Simulation summary

Calculations on the band of the antisymmetric Si-H stretch of SiH3 bonded to Ge (2 modes per cell) at the reacting site after the step SiH3Cl(g) → SiH3* + Cl* (at neighbouring atoms of two dimers in one row (bare Ge and bare Ge)) on (001) face of silicon (2×1 structure, rest of the surface covered with H) (2.4 nm² cell) with r2SCAN+rVV10 (remark: the product may have lower forms) yield an average interatomic distance in the bonds that stretch of 1.482 Å and a longitudinal interatomic force constant (Cartesian IFC) of the bond of 17.0 eV/Å².
With rev-vdW-DF2, we obtain for the band of the Si-N stretch of NH bonded to Al and Si (mixed with the skeletal bend at Si bonded to three C and N; bend of NH bonded to three Al; one mode per cell) at the reacting site after the step N-H* + SiMe3(NMe2) → N-SiMe3* + HNMe2 on (NH₂ + H)/AlN(10-10) at full coverage (one NH₂ atop each surface Al, one H atop each surface N) (0.9 nm² cell) (remark: the product may have lower forms) an average interatomic distance in the bonds that stretch of 1.750 Å.
With r2SCAN+rVV10, we obtain for the band of the Si-O stretch of OH bonded to Si (mixed with the motion of the slab's own bonds; the higher in wavenumber of 2 such; one mode per cell) at the reacting site before the step O-H* + SiCl4 → O-SiCl3* + HCl on a-SiO₂ with 4.1 surface OH sites per nm² (1.5 nm² cell) (remark: one small patch, and a learned potential made the glass) an average interatomic distance in the bonds that stretch of 1.620 Å, a longitudinal interatomic force constant (Cartesian IFC) of the bond of 28.6 eV/Å² and a proportion of the band due to the named motion of 66 %.
Calculations on the band of the Hf-Cl stretch of Cl bonded to Hf (mixed with the skeletal bend at Hf bonded to three Cl and three O; skeletal bend at Hf bonded to Cl and six O; one mode per cell) at the reacting site before the step O-H* + O-HfCl3* → (O)2HfCl2* + HCl (earlier: HfCl4 binds at O-H and loses Cl as HCl) on hydroxylated m-HfO₂(-111) with 2.3 terminal and 2.3 bridging OH groups per nm² (1.3 nm² cell) with r2SCAN+rVV10 yield an average interatomic distance in the bonds that stretch of 2.350 Å and a longitudinal interatomic force constant (Cartesian IFC) of the bond of 12.4 eV/Å².
Calculations on the band of the antisymmetric C-H stretch of CH3 bonded to C (6 modes per cell) at the reacting site after the step N-H* + Hf(NEtMe)4 → N-Hf(NEtMe)3* + HNEtMe on (0001) face of beta-Si₃N₄ carrying 6.0 NH₂ sites and 6.0 NH sites per nm² (1.5 nm² cell) with rev-vdW-DF2 (remark: the product may have lower forms) yield an average interatomic distance in the bonds that stretch of 1.102 Å.
With DFT (PBEsol), we obtain for the band of the O-H stretch of weakly hydrogen-bonded OH bonded to three Mg (3 modes per cell) at the reacting site after the step O-H* + HfCl4 → O-HfCl3* + HCl on hydroxylated MgO(111), with 13.1 bridging OH per nm² (0.9 nm² cell) (remark: the product may have lower forms) an average interatomic distance in the bonds that stretch of 0.978 Å.